Simulation summary

| compound | system | functional | remark | result |
|---|---|---|---|---|
| freestanding (-111)-oriented monoclinic HfO2 (P21/c) thin film with a thickness of 5 cation layers | biaxial strain ε = -3%, bare surfaces | r2SCAN+rVV10 | not checked against measurements | specific surface energy (mean of both faces, relative to the equally strained crystal) 1.40 J/m^2; E_rel (ref. bulk m-phase, P21/c, at zero strain) 452.2 meV per cation; energy of the equally strained parent crystal relative to the unstrained bulk monoclinic (P21/c) phase 94.9 meV per cation; unsigned vacuum potential jump ΔV_vac between opposite faces 0.00 eV |
| freestanding (001)-oriented monoclinic ZrO2 (P21/c) thin film with a thickness of 8 cation layers | lateral cell dimensions optimized, as-cut areas used, no adsorbates | r2SCAN+rVV10 | not checked against measurements | specific surface energy (mean of both faces) 1.68 J/m^2; relative energy with the bulk monoclinic (P21/c) phase set to zero 350.9 meV per cation; unsigned vacuum potential jump ΔV_vac between opposite faces 0.00 eV |
| Pbcn Hf0.5Zr0.5O2 (001) slab in vacuum (6 cation layers) | cations ordered in alternating Hf and Zr planes, 2 H2O added to each face of the 28 Å² surface cell, Miller indices for a 5.0 × 5.7 × 5.2 Å cell | PBEsol on r2SCAN+rVV10 geometries | the same calculation in r2SCAN+rVV10 missed its lab check | specific surface energy (mean of both faces, relative to the crystal and free H2O at 0 K) -0.31 J/m^2; average adsorption energy E_ads per H2O molecule, referenced to the clean slab (negative if favourable) -1.674 eV |